Computed values

| formula | space group | case | method | remark | result |
|---|---|---|---|---|---|
| monoclinic Ba₄Cu₂PSb₃ | Cm | - | DFT-r2SCAN | - | density of states within about 0.2 eV of the Fermi level 0.525 states/eV per atom |
| Y2ZnAl | Amm2 | - | DFT-PBEsol | without LO-TO splitting | top optical phonon 282 cm-1 |
| LiTiNO | P-6m2 | - | PET-MAD-S 1.6 (machine-learned potential) | - | lowest optical phonon at the zone centre (negative if imaginary) -103.5 cm⁻¹ |
| monoclinic AuBrClINa₄ | P2/m | - | DFT (LDA) | - | energy of formation -1.3 eV/atom |
| rhombohedral Ga₆Hf₃Ni₂Zr | R3m | - | DFT-PBEsol | - | bulk modulus 145 GPa |
| hexagonal PdRh | P6̄m2 | - | DFT-HSE06 | doubtful: a missing or small moment may come from starting with too little spin, or none | density of states within about 0.2 eV of the Fermi level 1.254 states/eV per atom; mean Fermi velocity 3.941 10⁵ m/s |
| orthorhombic I₄Na₂Pb | Cmmm | +2.4% (001) biaxial strain | DFT-PBEsol | - | static permittivity 10 |
| monoclinic B₂Ba₂CaSe₆ | C2/m | - | HISS | - | hole mass (harmonic mean over directions) 0.566 m_e; highest zone-centre vibration of the computed cell 776.9 cm⁻¹ |
| SrMoF6 | P312 | +0.8% biaxial strain in the (11-20) plane | AM05 | - | calculated band gap 0.0 eV |
| rhombohedral ClHTeZr | R3m | - | DFT-r2SCAN | - | calculated band gap 1.8 eV |
| monoclinic BiCaS₃ | C2/m | - | DFT-r2SCAN | - | calculated smallest direct gap 1.971 eV |
| orthorhombic Mg₄S₂Se₃Zn | Imm2 | -1.5% (001) biaxial strain | DFT-PBEsol | without LO-TO splitting | top optical phonon 367 cm-1 |